Calculated properties

When the reaction [C6H12S]H* + RuO4 → [C6H12S]ORuO2(OH)* at a full inhibitor layer of hexanethiol (bound by HexSH → C6H13S* + ½ H2; 6.1 per nm²) on Cu(111) (clean surface) (1.48 nm² cell, gas at 10 Pa) is calculated with transition-state theory on optB88-vdW//r²SCAN+rVV10 (remark: not checked against measurements; from a constrained structure, not a true saddle; other bonds change too; the top may be a constrained point on the way into the layer; with estimated vibrations), the common logarithm of the rate coefficient for the reverse process (per second) at 250 °C is -6.2.
We ran ωB97M-V//ωB97X-D3(BJ) on the gas-phase dissociation InMe2(PH3)⁺ → InMe2 + PH3⁺ (remark: not checked against measurements) and found that its 0 K dissociation energy is 4.80 eV.
When a free-standing 0.76 nm diameter [100] nanowire of W (Im-3m) (9 atoms per repeat) is calculated with PBEsol + non-self-consistent spin-orbit coupling on rescaled r²SCAN geometries, the electronic density of states at the Fermi energy, N(EF) is 1.32 states/(eV atom).
We ran PBEsol on r²SCAN geometries on Tl_i in CDO (SiCOH), CH3/Si = 2/3 (Fermi level at mid-gap) (remark: not checked against measurements; the glass is a bond-switching model) and found that its minimum-energy charge state q is 1 e.